## NO on unpassivated, bare Ru(0001), molecular adsorption, coverage 0.99 nm⁻²
vdW-DF2 results
length of the shortest adsorbate-to-surface N-Ru bond: 2.09 Å